formula & space group & case & method & remark & result \\
\hline
TiN(111), with a full layer of O in the places of the next N, after adsorbing 12.9 Cl per nm² & - & removal of one surface atom as TiCl4(g), 0.93 nm² cell & rev-vdW-DF2//r²SCAN+rVV10 & not checked against measurements; a rebuilt layer, which a real surface needn't reach; an upper bound & removal energy (at the easiest site found, with any ligands taken from the surface) 0.52 eV \\
O vacancy in a stack of amorphous HfO2 sandwiched between TiN(001) electrodes & - & in amorphous HfO2, 4.3 Å from the outermost electrode layer at interface 1, site with 2 Hf nearest neighbours, areal density 8.6×10¹³ cm⁻² & LAK & one site in one model; only metastable here; not checked against measurements & formation energy at the electrode's Fermi level (against O2 molecules) 6.46 eV; scavenging energy to move this site's O into the electrode (negative if favourable) (between the electrode's inner atoms) 8.36 eV; scavenging energy to move this site's O into the electrode (negative if favourable) (in a vacancy of N that the electrode already has) 1.94 eV; energy to move this site's O to the nearer interface (negative if favourable) 2.22 eV \\
non-crystalline In–Ga–Zn oxide with [In]:[Ga]:[Zn] = 2:3:1 & - & Zn atom (bonded to 4 O; 3.27 Å from the defect) at an O vacancy holding one H (charge +1; as H on metal; the missing O was bonded to 1 In and 2 Ga; nearest metals Ga at 2.0 Å, In at 2.0 Å, Ga at 2.4 Å, Ga at 3.5 Å and Zn at 3.5 Å) & HSE06 on r²SCAN geometries & such values missed their lab check; a learned potential made the glass & quadrupole coupling C_Q of ⁶⁷Zn 15.6 MHz \\
otherwise H-covered Si(001)-2×1 & - & reaction Cl* + H* → HCl(g) (recombinative desorption) at the two atoms of one dimer (Si-Cl and Si-H), 2.36 nm² cell & rev-vdW-DF2//r²SCAN+rVV10 & not checked against measurements & reaction energy (to the separated products) 2.82 eV \\
the aqueous oxidation of the Si-Ge bond of SiH(GeH3)2-GeH3 (a cluster model of SiGe) by peracetic acid & - & 3 further explicit waters, etchant at 1 mol/L, multistep oxidation & LC-ωPBE-D3(BJ)/SMD//B3LYP-D4 & this method missed its lab check & Gibbs energy of the reactant complex relative to the separated reactants (25 °C) 19.9 kJ/mol; Gibbs energy of the first transition state relative to the separated reactants (Si-O forms and 2 H transfers, 25 °C) 101.4 kJ/mol; Gibbs energy of the intermediate relative to the separated reactants (adduct, 25 °C) 101.1 kJ/mol; Gibbs energy of the second transition state relative to the separated reactants (Ge-O forms, Si-Ge breaks, O-O breaks and 2 H transfers, 25 °C) 141.7 kJ/mol; Gibbs energy of the product complex relative to the separated reactants (25 °C) -386.0 kJ/mol \\
the aqueous conversion of [ScF2(H2O)4]⁺ (octahedral, singlet) to [ScF2(H2O)6]⁺ (dodecahedral, singlet) & - & balanced by liquid water & r²SCAN-D4/SMD//B3LYP-D4 with no outer waters & not checked against measurements & standard Gibbs energy change at 25 °C 26.6 kJ/mol \\
Σ13 (320)[001] symmetric tilt grain boundary in CsCl-type IrAl & - & - & PBEsol + Landauer transport & the same calculation in r2SCAN missed its lab check on pure metals' clean boundaries; may not be converged & specific resistance 6.64 fΩ m²; mean electron reflection probability 68.4 %; Landauer conductance per area 0.1030 ×10¹⁵ S/m² \\
dimolybdenum nitride & No. 141 & Cu diffusion via vacancies, substituting for Mo, as a complex with a vacant Mo site & optB86b-vdW on r²SCAN geometries & the same calculation in r2SCAN missed its lab check; the host's order may not be its lowest; the perfect host can distort, which makes this less sure; may not be converged with the cell's size & activation energy of diffusion at a fixed vacancy concentration 2.79 eV \\
beta-silicon carbide & - & Sn_Si, neutral, defect concentration 1 × 10²⁰ cm⁻³ & PBEsol (partly with r²SCAN force constants) + T-matrix and Boltzmann transport & the same calculation in r2SCAN missed its lab check; from a small supercell, whose images affect the defect strongly & mean phonon-defect scattering rate from the mass change alone (2 THz) 1.0 ns⁻¹; mean phonon-defect scattering rate from the mass change alone (3 THz) 8.9 ns⁻¹; mean phonon-defect scattering rate from the mass change alone (4 THz) 75 ns⁻¹; mean phonon-defect scattering rate from the mass change alone (6 THz) 230 ns⁻¹; mean phonon-defect scattering rate from the mass change alone (8 THz) 75 ns⁻¹; mean phonon-defect scattering rate from the mass change alone (12 THz) 62 ns⁻¹ \\
reaction of [MoO2(HPO4)(OH)(H2O)2]⁻ with H3PO4 in water to give [MoO2(H2PO4)2(OH)(H2O)]⁻ and H2O & - & ligand, in any protonation state: phosphate & PBE0-D3(BJ)/SMD//B3LYP-D4 with no outer waters & not checked against measurements, and ωB97M-V/SMD's mean absolute error on binding constants is 8.1 log units & log10 of the equilibrium constant at 25 °C 5.4 \\
gaseous TiCl(OMe)2 & - & name: chlorodimethoxotitanium & ωB97M-V//ωB97X-D3(BJ) & - & Ti 3d share of the orbital emptied by vertical ionization 78 %; Ti 4s share of the orbital emptied by vertical ionization 14 %; share of the orbital emptied by vertical ionization that lies outside the free atoms' occupied shells 6 %; root-mean-square radius of the orbital emptied by vertical ionization 1.2 Å \\
appearance of H⁺ from gaseous TeH(CF3) under electron impact (co-products: Te(CF3) + 2 e⁻) & - & - & r²SCAN-D4//ωB97X-D3(BJ) & not checked against measurements & thermochemical threshold energy at 0 K 16.31 eV \\
C & Fd-3m & interstitial N, charge -1, atom: C with 1 N at 1.27 Å and 2 C at 1.40 Å, 1.3 Å from the defect & r²SCAN ΔSCF & such values missed their lab check & core-level C 1s binding-energy shift (relative to the perfect crystal) -5.37 eV; initial-state part of the C 1s shift (relative to the perfect crystal) -5.13 eV; final-state (screening) part of the C 1s shift (relative to the perfect crystal) -0.24 eV \\
CNH* dissociation into CN* + H* on ScSi(010) (Sc/Si termination, c < a < b setting) & - & - & harmonic transition-state theory on rev-vdW-DF2 & this method missed its lab check on barriers; the program warned about an electronic state & log10 of the backward rate constant in s⁻¹ (300 °C, per site at unit coverages) -1.8 \\
a-Ga-Zn-O (cation ratio Ga:Zn = 1:2) & - & Zn atom (bonded to 5 O; 3.98 Å from the defect) at an O vacancy holding one H (charge +1; as H on metal; the missing O was bonded to 4 Zn; nearest metals Zn at 1.8 Å, Zn at 2.0 Å, Zn at 2.5 Å, Zn at 3.0 Å and Ga at 3.0 Å) & DFT (r2SCAN) & such values missed their lab check; a learned potential made the glass & quadrupole coupling C_Q of ⁶⁷Zn 27.9 MHz; field-gradient asymmetry η 0.42 \\
the reaction CH3C(C)CCCH3* → 2 CH3CC* on Ru(10-11) & - & - & r²SCAN+rVV10//rev-vdW-DF2 & not checked against measurements & reaction energy (each species adsorbed separately) -0.48 eV \\
gas-phase reaction InH2I → InHI + H & - & - & CCSD(T)//PBE0-D3(BJ) & not checked against measurements & bond dissociation enthalpy at 298 K 285.8 kJ/mol \\
amorphous SiO2 with 4.1 OH per nm² & - & reaction O-H* + butanal → O-(butanal·H)*, 1.45 nm² cell & ωB97M-V//r²SCAN+rVV10 & r2SCAN+rVV10 missed its lab check on barriers; one patch of a glass that a learned potential made; the slab has a lower form & activation barrier (from the adsorbed state) 1.41 eV; transition-state energy (relative to the separated reactants) 0.22 eV \\
Si-doped wurtzite AlN with Si on 6.25% of cation sites and charge-compensating vacancies on 2.08% of cation sites & - & (0001) film, biaxial strain ε = +3%, one Al44Si3N48 quasirandom cell, no domain walls & DFT (PBEsol) & not checked against measurements & piezoelectric constant e33 2.28 C/m²; piezoelectric constant e31 -0.48 C/m²; piezoelectric constant e15 -0.16 C/m²; piezoelectric constant e31,f of a clamped film -1.38 C/m² \\
an O vacancy with added N near the interface of amorphous Al2O3 on amorphous InGaZnO4 & - & 1.2 Å into the amorphous Al2O3 from interface 1 & DFT (r2SCAN) & one site in one model; the glass itself may hold the carrier; includes a wider rearrangement of the stack; the same calculation in HSE06 missed its lab check & transition level above valence band of amorphous InGaZnO4 (+2/0) 0.90 eV \\
H interstitial at SiO2/4H-SiC interfaces on the two polar faces & - & 4.6 Å into the 4H-SiC from interface 1, the Si face, (0001), of 4H-SiC against SiO2, bonded to 1 C + 1 Si at charge +1, bonded to 3 Si at charge -1 & hybrid DFT (HSE06) & one site in one model; shallow levels aren't counted; its depth differs with its charge & stable charge with the Fermi level at the VBM of 4H-SiC 1 e; stable charge with the Fermi level at the CBM of 4H-SiC -1 e \\
OH-covered monoclinic HfO2(-111) (2.3 terminal OH nm⁻², 2.3 bridging OH nm⁻²) & - & band of the bend of OH bonded to two Hf (the lower in wavenumber of 2 such; one mode per cell) at the reacting site before the step Mo(CO)6 → Mo(CO)5* + CO, 1.3 nm² per periodic cell & r²SCAN+rVV10 & such values missed their lab check in r2SCAN+rVV10 & harmonic wavenumber 943 cm-1; harmonic wavenumber with D in place of H 686 cm-1 \\
SiO2/Si(001) (model 3) & - & Si dangling bond (backed by three Si, a centre of the Pb family) near the interface, depth in Si = 0.9 Å, relative to interface 1 & hybrid DFT (HSE06) & one site in one model & net spin moment (charge state +1) 0.00 μB; length of the Si atom's shortest bond, to Si (charge state +1) 2.281 Å; intrinsic atomic orbital (IAO) charge of the Si atom (charge state +1) 0.16 e \\
bare Cu(111) & - & surface Cu atom (bonded to 9 Cu, and to O of the adsorbate; level with the adsorbate-free surface's top heavy atom; one of 6 alike) beside reacted HO2 (split into OH (on Cu) and O (on Cu)), coverage 1.14 per nm² & r²SCAN ΔSCF on r²SCAN+rVV10 geometries & other products may be lower & core-level Cu 2p3/2 binding energy (from the Fermi level, calibrated to one measured line) 932.42 eV; core-level Cu 2p3/2 binding-energy shift (relative to the substrate's own line) -0.38 eV; initial-state part of the Cu 2p3/2 shift (relative to the substrate's own line) -0.39 eV; final-state (screening) part of the Cu 2p3/2 shift (relative to the substrate's own line) 0.01 eV \\